DFT results

crystal  symmetry  system  method  remark  result
monoclinic Bi2In2Sb2Se9  #12  -  HSE06+D3  -  average bond length from Sb to its 6 closest atoms 2.871 Å
orthorhombic Mg5Rh6Bi  #65  (010) facet, film 19.8 angstroms in thickness  HSE06  doubtful: it includes the strain energy of another functional's geometry  surface energy γ 1.8 J/m^2